Compound & Symmetry & Functional & Volume [Å³ per atom] \\
\hline
BaNiIrGe2 & I-4m2, no. 119 & r²SCAN & 21 \\
Sc2NiSe & Cmcm, no. 63 & r²SCAN & 19 \\